Simulation summary

In1 P3 Si1 in Pnma, at 600 K by r²SCAN → lattice thermal conductivity (a) 1.9 W/(m K), lattice thermal conductivity (b) 2.4 W/(m K), lattice thermal conductivity (c) 1.2 W/(m K)
K1 La1 S4 Si1 in P2<sub>1</sub>, at 300 K by r²SCAN+rVV10 → lattice thermal conductivity (a) 0.76 W/(m K), lattice thermal conductivity (b) 1.0 W/(m K), lattice thermal conductivity (c) 0.59 W/(m K)
Ba1 Mn1 Te3 Zn1 in Cmcm, at 300 K by r²SCAN+rVV10 → lattice thermal conductivity 0.86 W/(m K), isotopically pure lattice thermal conductivity 0.87 W/(m K), lattice thermal conductivity in 100 nm grains 0.74 W/(m K), lattice thermal diffusivity 0.64 mm²/s, isochoric heat capacity 1.35 MJ/(m³ K), heat capacity weighted anharmonic linewidth percent of frequency 4.8
ZnInAlS4 in I-4, at 600 K by r²SCAN → lattice thermal conductivity 4.6 W/(m K), isotopically pure lattice thermal conductivity 4.6 W/(m K), lattice thermal conductivity in 100 nm grains 2.5 W/(m K), lattice thermal diffusivity 2.6 mm²/s, isochoric heat capacity 1.76 MJ/(m³ K), heat capacity weighted anharmonic linewidth percent of frequency 3.0
CoSn-type NiIn, at 600 K by r²SCAN (remark: metallic, and in good metals electrons carry most of the heat; by r2SCAN, their part is 89 W/(m K) at 300 K; the lattice part leaves out scattering by electrons, so may be too high) → lattice thermal conductivity 2.7 W/(m K), isotopically pure lattice thermal conductivity 2.7 W/(m K), lattice thermal conductivity in 100 nm grains 2.3 W/(m K), lattice thermal diffusivity 1.1 mm²/s, isochoric heat capacity 2.40 MJ/(m³ K), heat capacity weighted anharmonic linewidth percent of frequency 3.0
magnesium tin nitride in I-42d, at 600 K by r²SCAN → lattice thermal conductivity 23 W/(m K), isotopically pure lattice thermal conductivity 24 W/(m K), lattice thermal conductivity in 100 nm grains 11 W/(m K), lattice thermal diffusivity 8.4 mm²/s, isochoric heat capacity 2.72 MJ/(m³ K), heat capacity weighted anharmonic linewidth percent of frequency 0.90
Lu2 Mn1 Ni1 O6 in P2<sub>1</sub>/c, at 600 K by r²SCAN+U → lattice thermal conductivity 3.2 W/(m K), isotopically pure lattice thermal conductivity 3.2 W/(m K), lattice thermal conductivity in 100 nm grains 2.5 W/(m K), lattice thermal diffusivity 0.86 mm²/s, isochoric heat capacity 3.66 MJ/(m³ K), heat capacity weighted anharmonic linewidth percent of frequency 3.9
ordered In<sub>0.5</sub>Al<sub>0.5</sub>N in Pna2<sub>1</sub>, at 600 K by r²SCAN → lattice thermal conductivity (a) 19 W/(m K), lattice thermal conductivity (b) 21 W/(m K), lattice thermal conductivity (c) 20 W/(m K)